First-principles data

* CHOH* dissociation to HCO* + H* at the (111) surface of rhodium: harmonic transition-state theory on optB88-vdW//rev-vdW-DF2 (remark: the same calculation in rev-vdW-DF2 missed its lab check on barriers) base-10 logarithm of the forward reaction rate constant in s⁻¹ at 200 °C 9.6, base-10 logarithm of the forward reaction rate constant in s⁻¹ at 300 °C 10.3, base-10 logarithm of the forward reaction rate constant in s⁻¹ at 400 °C 10.7, log10 of the reverse reaction rate per site in s⁻¹ at unit coverages and 300 °C 5.4
* the reaction IrO(EtCp)* → IrO* + (EtCp)* on Ir(211): harmonic transition-state theory on RPBE//rev-vdW-DF2 (remark: no saddle, as the path falls straight to the products) base-10 logarithm of the forward reaction rate constant in s⁻¹ at 200 °C 10.8, base-10 logarithm of the forward reaction rate constant in s⁻¹ at 300 °C 11.1, base-10 logarithm of the forward reaction rate constant in s⁻¹ at 400 °C 11.4, log10 of the reverse reaction rate per site in s⁻¹ at unit coverages and 300 °C 0.0
* β-silicon nitride (space group P63/m, no. 176), P substitutional on N (P(N)), 3-coordinate N site, mean N–Si bond length 1.74 Å, spin-only moments 1 μB (charge -1) and 0 μB (charge -2), charge -1 in a higher-lying local minimum: HISS (remark: one charge is never the lowest (negative U); such values missed their lab check) photoluminescence linewidth at 0 K for recombination of a conduction-band electron with the defect in charge state -1 0.60 eV, emission FWHM at 0 K for hole capture in charge state -2 0.55 eV
* surface reaction MoF5(ads) + SiH3(ads) → MoF4(ads) + SiH3F(ads) on Mo(110): harmonic transition-state theory on optB88-vdW//rev-vdW-DF2 (remark: the same calculation in rev-vdW-DF2 missed its lab check on barriers; the path may rise further; only an estimate, as no saddle converged) log10 of the forward rate constant in site⁻¹ s⁻¹ at 200 °C and unit coverages 8.2, log10 of the forward rate constant in site⁻¹ s⁻¹ at 300 °C and unit coverages 8.7, log10 of the forward rate constant in site⁻¹ s⁻¹ at 400 °C and unit coverages 9.1, log10 of the reverse reaction rate per site in s⁻¹ at unit coverages and 300 °C 2.4